Computed values

With DFT-r2SCAN, we obtain for the V_C–Br complex in TaC [Fm3̄m, cubic] (Br next to 6 Ta and 12 C) (remark: not checked against measurements; the small cell strains the interstitial, raising its energy) a binding energy of interstitial Br to the vacancy (positive if they attract, without zero-point energy) of 5.59 eV and a binding energy of interstitial Br to the vacancy (positive if they attract, with zero-point energy) of 5.59 eV. With DFT-HSE06, we obtain for interstitial H near the interface of monoclinic ZrO2(001) on amorphous SiO2 (6.8 Å into the amorphous SiO2 from interface 2, bonded to 1 O at charge +1, bonded to 1 Si at charge -1) (remark: one site in one model; a metastable level; this method missed its lab check; includes rebonding) a vertical level above valence band of monoclinic ZrO2 (charge -1 to 0) of 0.73 eV, a relaxation energy after the vertical transition (charge -1 to 0) of 2.97 eV and a mass-weighted displacement ΔQ between the charge states (0/-1) of 8.6 amu^½ Å. With DFT-r2SCAN, we obtain for a Ga atom (bonded to 4 O; 3.96 Å from the defect) at an O vacancy with one H 3.0 Å away (charge -1; as H on metal; the missing O was bonded to 1 In and 2 Zn; the metals nearest to the vacant site are In at 1.5 Å, Zn at 1.7 Å, Zn at 2.6 Å, Ga at 3.1 Å and Zn at 3.1 Å) in amorphous In-Ga-Zn-O (In:Ga:Zn = 1:1:4) (remark: such values missed their lab check; a learned potential made the glass; metals trap two of the electrons, and in HSE06 such forms are almost never as stable as charge +1) a quadrupole coupling C_Q of ⁷¹Ga of 21.0 MHz and a field-gradient asymmetry η of 0.75. Calculations on HCOOH* dissociation into CHOH* + O* on the Ir(211) surface at an acac coverage of 1.6 nm⁻² (1.82 nm² cell, acac: acetylacetonate) with optB88-vdW//rev-vdW-DF2 (remark: the same calculation in rev-vdW-DF2 missed its lab check on clean surfaces' barriers; the layer rearranges into a lower form than its reference; the layer has a lower arrangement that the search missed; counts from the reactant's rearranged layer; the top may be too high, as its layer is in a higher form than the reactant's; the search may have missed a lower arrangement of the layer) yield an activation barrier from the adsorbed reactant of 0.72 eV. With harmonic transition-state theory on RPBE//rev-vdW-DF2, we obtain for the reaction Al(EtCp)I* → Al(EtCp)* + I* on Al-terminated Ni2Al3(10-11) a log10 of the forward rate constant in s⁻¹ (200 °C) of 11.3, a log10 of the forward rate constant in s⁻¹ (300 °C) of 11.4, a log10 of the forward rate constant in s⁻¹ (400 °C) of 11.6 and a log10 of the backward rate constant in s⁻¹ (300 °C, per site at unit coverages) of 3.7. Calculations on the band of the antisymmetric Hf-O stretch of O bonded to three Hf and Mo (mixed with the Hf-F stretch of F bonded to Hf and Mo; one mode per cell) at the reacting site after the step MoF6 → MoF5* + F* on bare monoclinic HfO2(-111) (1.3 nm² cell) with r²SCAN+rVV10 (remark: not checked against measurements; other bonds also changed, which the equation doesn't show; the product may have lower forms; less sure, as it couples to atoms that were held) yield an infrared intensity (per cell, field normal to the surface) of 3.6 km/mol. With RPBE + transition-state theory with a kT/h prefactor, we obtain for an N dangling bond (backed by three Ga) near the interface of SiO₂ on the polar faces of GaN (0.9 Å into the GaN from interface 2, the N face, (000-1), of GaN against SiO2, total charge 0, reaction: N-H + H′2 → N-H′ + HH′) (remark: one path at one site in one model; not checked against measurements) a log10 of the zero-point-corrected forward rate per second (at 125 °C) of -20.8, a log10 of the zero-point-corrected forward rate per second (at 400 °C) of -6.8, a log10 of the zero-point-corrected reverse rate per second (at 125 °C) of -20.8 and a log10 of the zero-point-corrected reverse rate per second (at 400 °C) of -6.8. With DFT-PBEsol, we obtain for the band of the antisymmetric Mo-O stretch of O bonded to Mo (one mode per cell) at the reacting site before the step O-MoO2Cl* + H2O → O-MoO2(OH)* + HCl (earlier: MoO2Cl2 binds at O-H and loses Cl as HCl) on amorphous InGaZnO4 with 6.9 OH per nm² (1.2 nm² cell) (remark: not checked against measurements; one small patch, and a learned potential made the glass; rough, from few k-points) an infrared intensity (per cell, summed over both in-plane directions) of 470 km/mol. Calculations on (CH₃)₂NNH₂ on CH₂CHCH₂-precovered Rh(111) (3.0 CH₂CHCH₂/nm²) (1.01 nm² cell) with rev-vdW-DF2 (remark: this method missed its lab check on clean surfaces) yield an adsorption energy (negative if bound) of -0.94 eV and a change in adsorption energy from the clean surface (positive if weaker) of 0.76 eV. With a mean-field microkinetic model on rev-vdW-DF2 (worse than guessing on published processes), we obtain for thermal ALD of Ni on Ni(111) from Ni(acac)2, then H2 (doses: 10 Pa for 2 s then 100 Pa for 10 s, with 5 s purges, acac: acetylacetonate) (remark: this model missed its lab check; may miss an oxide, with no Hubbard U; the model has no sink for the precursor's carbon, so any that stays limits growth; no growth of Ni; that may be false, as this functional puts deposition too far uphill) a net Ni growth per cycle (200 °C) of 0.093 atoms/nm². Calculations on gaseous SiH2(OEt) (name: ethoxodihydridosilicon) with binary-encounter-Bethe (BEB) theory on G0W0 levels//ωB97X-D3(BJ) (remark: not checked against measurements) yield an electron energy at the peak of the ionization cross section of 72 eV. Calculations on an O atom (in C4H10AlO4; bonded to 2 O) of the adsorbed product of the step O-AlMe(OiPr)* + O3 → O-Al(OiPr)(OOOMe)* (earlier: AlMe2(OiPr) monomer binds at O-H and loses Me as CH4) on (0001)-oriented α-Al₂O₃ with its surface hydroxylated to 15.3 bridging OH per nm² (coverage 0.73 per nm²) with HSE06 ΔSCF on r²SCAN+rVV10 geometries (remark: not checked against measurements; the product may have lower forms; less sure, as electrons probably drifted into a level that the hole pulls down) yield a core-level O 1s binding-energy shift (relative to O bonded to 2 O in gaseous O3) of -8.68 eV.